First-principles data

At the VASP (tuned hybrid, single points) level, a hole in corundum In2O3 at strains of −0.5% and −1% shows a polaron binding energy of 0.394 eV, an energy barrier for hopping of 0.229 eV and a vertical trap depth of 1.64 eV. At the HSE with exact exchange tuned to Koopmans' condition for each design level, a hole in corundum Al2O3 at strains of 0% and −1.2% shows a polaron binding energy of 0.683 eV, an energy barrier for hopping of 0.122 eV, a vertical trap depth of 2.51 eV and a remaining energy (after removal of the hole) of 0.000 eV.